Q: What does DFT-r2SCAN give for Cu with Cd in solid solution?
A: The concentration coefficient of the stacking fault energy (SFE) is -2.65 mJ/m² per at.%, the γ_SFE (pure host metal) is 51.1 mJ/m² and the solute relaxation volume is 8.48 Å³.

Q: What does DFT-r2SCAN give for Cu with Os in solid solution?
A: The concentration coefficient of the stacking fault energy (SFE) is 1.44 mJ/m² per at.%, the γ_SFE (pure host metal) is 51.1 mJ/m² and the solute relaxation volume is 3.76 Å³.

Task: estimate the DFT-r2SCAN result for Cu with Sb in solid solution.
Answer: concentration coefficient of the stacking fault energy (SFE) -8.07 mJ/m² per at.%, γ_SFE (pure host metal) 51.1 mJ/m² and solute relaxation volume 11.6 Å³

Task: estimate the DFT-r2SCAN result for Cu with Tl in solid solution.
Answer: concentration coefficient of the stacking fault energy (SFE) -4.93 mJ/m² per at.%, γ_SFE (pure host metal) 51.1 mJ/m² and solute relaxation volume 12.2 Å³